Computed values

formula & system & method & remark & result \\
\hline
Ti(N(CH3)2)4 + HI → Ti(N(CH3)2)3I + HN(CH3)2 (gas phase) & - & r2SCAN-D4//ωB97X-D3(BJ) & the same calculation in ωB97M-V missed its lab check on transition metals' reaction enthalpies & heat of reaction ΔH at 298 K -104.2 kJ/mol \\
Zn+Mo co-substituted rocksalt GaN (cation-site fractions: 37.5% Zn, 12.5% Mo) & σ = 0, single SQS configuration, Ga24Zn18Mo6N48 & r2SCAN+rVV10 & - & V per cation 19.98 Å^3 \\